DFT results

We ran r²SCAN+rVV10 on the reaction O-H* + SnMe(NMe2)3 → O-SnMe(NMe2)2* + HNMe2 (first ligand exchange) on (101) surface of α-cristobalite SiO2 with 4.9 Q³ silanols per nm² (simulation cell of area 1.63 nm²) and found that its H-N distance at the transition state (a bond that the reaction forms) is 1.47 Å, its Sn-O distance at the transition state (a bond that the reaction forms) is 2.59 Å, its O-H distance at the transition state (a bond that the reaction breaks) is 1.08 Å and its Sn-N distance at the transition state (a bond that the reaction breaks) is 2.14 Å.